DFT results

- Mg4 Se3 Te1 [Cm, monoclinic]: PBEsol polycrystalline shear modulus in the Voigt-Reuss-Hill approximation 13.35 GPa, Young's modulus (Voigt–Reuss–Hill average) 36.36 GPa, VRH Poisson's ratio 0.361, polycrystalline longitudinal sound velocity 4.227 km/s, polycrystalline transverse sound velocity 1.969 km/s
- B4 Fe1 Mn2 Re1 [Pm, monoclinic]: PET-OMat-S (machine-learned potential) polycrystalline shear modulus in the Voigt-Reuss-Hill approximation 141.3 GPa, Young's modulus (Voigt–Reuss–Hill average) 357.6 GPa, highest phonon frequency at q = 0 for the cell used in the calculation 750.2 cm⁻¹, energy relative to the composition-weighted average of Mn3FeB4 and Re3FeB4 in their Pm forms -7.952 meV per atom, VRH Poisson's ratio 0.265, polycrystalline longitudinal sound velocity 6.893 km/s
- Bi1 Li3 Te4 [Cmmm, orthorhombic]: PET-OMAD-S (machine-learned potential) polycrystalline shear modulus in the Voigt-Reuss-Hill approximation 20.93 GPa, Young's modulus (Voigt–Reuss–Hill average) 53.01 GPa, VRH Poisson's ratio 0.267, polycrystalline longitudinal sound velocity 3.289 km/s, polycrystalline transverse sound velocity 1.855 km/s, θD from elastic constants 209.4 K
- Ba2SrSnO [P4/mmm]: PET-OMAD-S (machine-learned potential) polycrystalline shear modulus in the Voigt-Reuss-Hill approximation 33.63 GPa, Young's modulus (Voigt–Reuss–Hill average) 79.81 GPa, highest phonon frequency at q = 0 for the cell used in the calculation 200.7 cm⁻¹, energy relative to the composition-weighted average of Ba3SnO and Sr3SnO in their Pm-3m forms 16.74 meV per atom, VRH Poisson's ratio 0.187, polycrystalline longitudinal sound velocity 3.984 km/s
- Ag1 Li2 P1 S2 Se2 [Fmm2, orthorhombic]: SevenNet-0 (machine-learned potential) polycrystalline shear modulus in the Voigt-Reuss-Hill approximation 7.62 GPa, Young's modulus (Voigt–Reuss–Hill average) 20.87 GPa, highest phonon frequency at q = 0 for the cell used in the calculation 439.2 cm⁻¹, energy relative to the composition-weighted average of Li2AgPS4 and Li2AgPSe4 in their I-42m forms 3.369 meV per atom, VRH Poisson's ratio 0.370, polycrystalline longitudinal sound velocity 3.260 km/s
- Nb3 Zr4 [I4/mmm, tetragonal]: PET-OMat-S (machine-learned potential) polycrystalline shear modulus in the Voigt-Reuss-Hill approximation 8.66 GPa, Young's modulus (Voigt–Reuss–Hill average) 25.25 GPa, elastic stiffness coefficient c11 118.5 GPa, elastic stiffness coefficient c12 82.80 GPa, elastic stiffness coefficient c13 96.39 GPa, elastic stiffness coefficient c33 112.9 GPa
- C2 Si2 Ti3 V1 [Pmm2, orthorhombic]: SevenNet-l3i5 (machine-learned potential) polycrystalline shear modulus in the Voigt-Reuss-Hill approximation 55.36 GPa, Young's modulus (Voigt–Reuss–Hill average) 149.5 GPa, VRH Poisson's ratio 0.350, polycrystalline longitudinal sound velocity 7.359 km/s, polycrystalline transverse sound velocity 3.536 km/s, θD from elastic constants 504.9 K
- As1 Mg1 O3 [R-3, rhombohedral]: SevenNet-0 (machine-learned potential) polycrystalline shear modulus in the Voigt-Reuss-Hill approximation 65.04 GPa, Young's modulus (Voigt–Reuss–Hill average) 168.4 GPa, elastic stiffness coefficient c11 239.1 GPa, elastic stiffness coefficient c12 109.0 GPa, elastic stiffness coefficient c13 82.54 GPa, elastic stiffness coefficient c33 211.7 GPa
- Bi4 Hf1 Pt4 Ti2 [I-42m, tetragonal]: PET-MAD-S 1.6 (machine-learned potential) polycrystalline shear modulus in the Voigt-Reuss-Hill approximation 29.59 GPa, Young's modulus (Voigt–Reuss–Hill average) 80.72 GPa, elastic stiffness coefficient c11 130.4 GPa, elastic stiffness coefficient c12 88.06 GPa, elastic stiffness coefficient c13 86.17 GPa, elastic stiffness coefficient c33 113.0 GPa
- Nb2 Ta1 Zr1 [Fm-3m, cubic]: MACE-MPA-0 (machine-learned potential) polycrystalline shear modulus in the Voigt-Reuss-Hill approximation 5.19 GPa, Young's modulus (Voigt–Reuss–Hill average) 15.37 GPa, elastic stiffness coefficient c11 137.2 GPa, elastic stiffness coefficient c12 113.0 GPa, elastic stiffness coefficient c44 2.71 GPa, VRH Poisson's ratio 0.479
- Ge5S4Se [C2/m]: PET-OMat-S (machine-learned potential) polycrystalline shear modulus in the Voigt-Reuss-Hill approximation 33.72 GPa, Young's modulus (Voigt–Reuss–Hill average) 84.42 GPa, VRH Poisson's ratio 0.252, polycrystalline longitudinal sound velocity 4.710 km/s, polycrystalline transverse sound velocity 2.713 km/s, θD from elastic constants 326.8 K
- MgCdHgTe3 [Cm]: PET-OMAD-S (machine-learned potential) polycrystalline shear modulus in the Voigt-Reuss-Hill approximation 9.99 GPa, Young's modulus (Voigt–Reuss–Hill average) 27.53 GPa, VRH Poisson's ratio 0.378, polycrystalline longitudinal sound velocity 2.946 km/s, polycrystalline transverse sound velocity 1.306 km/s, θD from elastic constants 135.4 K
- Ba1 O1 [P63/m, hexagonal]: r²SCAN polycrystalline shear modulus in the Voigt-Reuss-Hill approximation 6.91 GPa, Young's modulus (Voigt–Reuss–Hill average) 19.52 GPa, E − E(P63/mmc) 136.9 meV per atom, VRH Poisson's ratio 0.413, polycrystalline longitudinal sound velocity 3.415 km/s [lab value: Ba1 O1 (rock salt, Fm-3m): shear modulus 36.7 GPa (280 K, adiabatic, Hill average of single-crystal constants, ultrasonic pulse), Poisson's ratio 0.282 (280 K, adiabatic, Hill average of single-crystal constants, ultrasonic pulse), longitudinal speed of sound 4.489 km/s (280 K, adiabatic, Hill average of single-crystal constants, ultrasonic pulse)]
- Pt7Ag [Fm-3m]: GFN1-xTB (tight binding) polycrystalline shear modulus in the Voigt-Reuss-Hill approximation 2.50 GPa, Young's modulus (Voigt–Reuss–Hill average) 7.48 GPa, elastic stiffness coefficient c11 193.7 GPa, elastic stiffness coefficient c12 180.1 GPa, elastic stiffness coefficient c44 1.09 GPa, VRH Poisson's ratio 0.493
- Bi2 Ge1 S2 Te2 [R3m, rhombohedral]: optB88-vdW polycrystalline shear modulus in the Voigt-Reuss-Hill approximation 20.81 GPa, Young's modulus (Voigt–Reuss–Hill average) 51.83 GPa, elastic stiffness coefficient c11 81.12 GPa, elastic stiffness coefficient c12 23.54 GPa, elastic stiffness coefficient c13 21.89 GPa, elastic stiffness coefficient c33 34.89 GPa
- La2 S3 Se2 Te1 Tl3 Y1 [P1, triclinic]: MACE-MPA-0 (machine-learned potential) polycrystalline shear modulus in the Voigt-Reuss-Hill approximation 15.48 GPa, Young's modulus (Voigt–Reuss–Hill average) 40.13 GPa, highest phonon frequency at q = 0 for the cell used in the calculation 222.7 cm⁻¹, energy relative to the composition-weighted average of La3Tl3S3TeSe2 and Y3Tl3S3TeSe2 in their Cm forms 2.404 meV per atom, VRH Poisson's ratio 0.296, polycrystalline longitudinal sound velocity 2.987 km/s